Crystal	Space group	System	Theory	Remark	Result
LaRh2NiB	P4/mmm	-	GGA-PBEsol	-	minimum optical phonon frequency ω_min at the Γ point (imaginary modes negative) 79.14 1/cm; phonon contribution to the basal-plane electrical resistivity at 300 K 14.19 μΩ cm; e-ph resistivity at 300 K (I ∥ c) 23.61 μΩ cm; electron-phonon interaction constant lambda 0.163; electronic mean free path at T = 300 K 36.44 nm
WN2	Fd-3m	+3.6% biaxial strain in the (001) plane	r²SCAN	-	minimum optical phonon frequency ω_min at the Γ point (imaginary modes negative) 107.8 1/cm; Tr(κL)/3 at 300 K 8.465 W/(m·K); lattice thermal conductivity perpendicular to the c axis at 300 K 9.069 W/(m·K); lattice thermal conductivity κL along c at 300 K 7.257 W/(m·K); orientation-averaged phonon thermal conductivity at 300 K for isotopically pure material 8.487 W/(m·K)
Sr3Sc2O6	I4/mmm	-	GGA-PBEsol	-	minimum optical phonon frequency ω_min at the Γ point (imaginary modes negative) 63.33 1/cm; direction-averaged optical dielectric constant 4.093; zero-frequency electronic refractive index (directional average) 2.023; signed birefringence (nε − nω) -0.012
Mg4Zn3In	P4/mmm	-	GGA-PBEsol	-	minimum optical phonon frequency ω_min at the Γ point (imaginary modes negative) 77.35 1/cm
Rb4Li2BiSb	Amm2	uniaxial strain ∥ [001]: +1.5%	GGA-PBEsol	-	minimum optical phonon frequency ω_min at the Γ point (imaginary modes negative) 43.10 1/cm
Y3PdNiCuAl3	P-6	-	PET-OMat-S (machine-learned potential)	-	minimum optical phonon frequency ω_min at the Γ point (imaginary modes negative) 99.24 1/cm
In2BP3	I-4m2	uniaxial strain ∥ [001]: +1.5%	r²SCAN	-	minimum optical phonon frequency ω_min at the Γ point (imaginary modes negative) 58.08 1/cm; Tr(κL)/3 at 300 K 13.83 W/(m·K); lattice thermal conductivity perpendicular to the c axis at 300 K 14.64 W/(m·K); orientation-averaged phonon thermal conductivity at 300 K for isotopically pure material 13.89 W/(m·K)
RuAu	P4/nmm	keeping the NiAu lattice	r²SCAN	-	minimum optical phonon frequency ω_min at the Γ point (imaginary modes negative) 124.2 1/cm
YZnPO	R-3m	+2.25% [1-100]/[11-20] shear strain	HISS	-	minimum optical phonon frequency ω_min at the Γ point (imaginary modes negative) 93.19 1/cm
Ca5OSe4	I-4m2	on the lattice of Cd5OSe4	MACE-MPA-0+D3(BJ) (machine-learned potential)	-	minimum optical phonon frequency ω_min at the Γ point (imaginary modes negative) -46.74 1/cm
GaAlPSb	Pmc2_1	-	HSE	-	minimum optical phonon frequency ω_min at the Γ point (imaginary modes negative) 58.16 1/cm
Mg2Zn3S4Se	Imm2	-	GGA-PBEsol	-	minimum optical phonon frequency ω_min at the Γ point (imaginary modes negative) 49.62 1/cm; direction-averaged optical dielectric constant 5.438; Tr(κL)/3 at 300 K 10.88 W/(m·K); orientation-averaged phonon thermal conductivity at 300 K for isotopically pure material 11.30 W/(m·K); zero-frequency electronic refractive index (directional average) 2.332
NiAuSn	I4/mmm	-	r²SCAN	-	minimum optical phonon frequency ω_min at the Γ point (imaginary modes negative) 62.89 1/cm
CuIr3	Cmmm	-	HSE	-	minimum optical phonon frequency ω_min at the Γ point (imaginary modes negative) 28.48 1/cm
Ba2Ni3	P-3m1	-	r²SCAN	-	minimum optical phonon frequency ω_min at the Γ point (imaginary modes negative) 25.14 1/cm
ordered Mo0.25W0.75Se2	P-6m2	-	rVV10	-	minimum optical phonon frequency ω_min at the Γ point (imaginary modes negative) 90.61 1/cm
CaCu4P2	R-3m	-	MACE-MPA-0 (machine-learned potential)	-	minimum optical phonon frequency ω_min at the Γ point (imaginary modes negative) 95.10 1/cm
Cd4HgSSe4	R3m	+1.6% biaxial strain parallel to (0001), zero out-of-plane strain	Stillinger-Weber (force field)	-	minimum optical phonon frequency ω_min at the Γ point (imaginary modes negative) 36.51 1/cm
Rb2TiCl6	P-3m1	on the lattice of Cs2TiCl6	GGA-PBEsol	-	minimum optical phonon frequency ω_min at the Γ point (imaginary modes negative) 31.44 1/cm; direction-averaged optical dielectric constant 3.269; zero-frequency electronic refractive index (directional average) 1.808; signed birefringence (nε − nω) -0.015
Ca3Sb2S4Te2	R-3m	under biaxial strain of -1.5% in the (0001) plane	rVV10	-	minimum optical phonon frequency ω_min at the Γ point (imaginary modes negative) 25.21 1/cm
AuCoSe2	P63/mmc	on the lattice of AuCoS2	GGA-PBEsol	-	minimum optical phonon frequency ω_min at the Γ point (imaginary modes negative) -33.38 1/cm
In3AlAs2Sb2	P3m1	at 4 GPa	MACE-MPA-0+D3(BJ) (machine-learned potential)	-	minimum optical phonon frequency ω_min at the Γ point (imaginary modes negative) 16.84 1/cm
Mg2Si2P3Sb	C2	-	r²SCAN	-	minimum optical phonon frequency ω_min at the Γ point (imaginary modes negative) 99.14 1/cm
Ga2AlAsSb2	I-4m2	-3% uniaxial strain along [110]	PET-OMat-S (machine-learned potential)	-	minimum optical phonon frequency ω_min at the Γ point (imaginary modes negative) 32.29 1/cm
KZn2BO3Cl2	R32	-0.75% biaxial strain in the (0001) plane	SevenNet-l3i5 (machine-learned potential)	-	minimum optical phonon frequency ω_min at the Γ point (imaginary modes negative) 38.55 1/cm
Ga6AlP3Sb4	R3m	-	r²SCAN	-	minimum optical phonon frequency ω_min at the Γ point (imaginary modes negative) 31.06 1/cm; Tr(κL)/3 at 300 K 17.21 W/(m·K); lattice thermal conductivity perpendicular to the c axis at 300 K 19.65 W/(m·K); lattice thermal conductivity κL along c at 300 K 12.32 W/(m·K); orientation-averaged phonon thermal conductivity at 300 K for isotopically pure material 17.54 W/(m·K)
Zr3SeTe5	P3m1	under biaxial strain of -0.8% in the (0001) plane	r²SCAN+D3(BJ)	-	minimum optical phonon frequency ω_min at the Γ point (imaginary modes negative) 20.44 1/cm
V4NiPd	Cmmm	-1.5% biaxial strain in the (001) plane	r²SCAN	-	minimum optical phonon frequency ω_min at the Γ point (imaginary modes negative) 114.2 1/cm
K2BaCd2O4	C2/m	-	GGA-PBEsol	-	minimum optical phonon frequency ω_min at the Γ point (imaginary modes negative) 69.43 1/cm; direction-averaged optical dielectric constant 3.844; zero-frequency electronic refractive index (directional average) 1.961
ordered GaTe0.5Se0.5	P-6m2	uniaxial ε_[11-20] = +2.4%, ε⊥ = 0	r²SCAN+D3(BJ)	-	minimum optical phonon frequency ω_min at the Γ point (imaginary modes negative) 16.43 1/cm
Hf2Zr2CN3	P4mm	-	GGA-PBEsol	-	minimum optical phonon frequency ω_min at the Γ point (imaginary modes negative) 115.6 1/cm; phonon contribution to the basal-plane electrical resistivity at 300 K 14.08 μΩ cm; e-ph resistivity at 300 K (I ∥ c) 20.75 μΩ cm; electron-phonon interaction constant lambda 0.629; electronic mean free path at T = 300 K 6.007 nm
FeIn2Si	P6_3/mmc	-	PET-OMat-S (machine-learned potential)	doubtful: it relaxed to a cell whose proportions differ from the given one's by over 8%	minimum optical phonon frequency ω_min at the Γ point (imaginary modes negative) 60.30 1/cm